Calculated properties

crystal; space group; system; theory; remark; hole mass (harmonic mean over directions) [m_e]
CsTlLi2Br4; I-42m; -; GGA-PBEsol; doubtful; 1.526
sodium barium phosphide (NaBaP); F4̄3m; -; WC; doubtful; 1.385
BaMnAs₂O₈; C2/m; -; r²SCAN; doubtful; 2.791
Ba4Zr3TiO12; P4/mmm; at 2 GPa; GGA-PBEsol; doubtful; 1.266